Calculated properties

Within DFT (r2SCAN), Cd5S4Se (space group Imm2) is found to have a calculated minimum vertical band gap of 1.341 eV. Within PET-OMat-S+D3(BJ) (machine-learned potential), solid hydrogen peroxide (HO) (+1.6% biaxial strain in the (110) plane) (remark: without LO-TO splitting) is found to have a highest-frequency Γ mode without LO–TO splitting of 3161 cm⁻¹.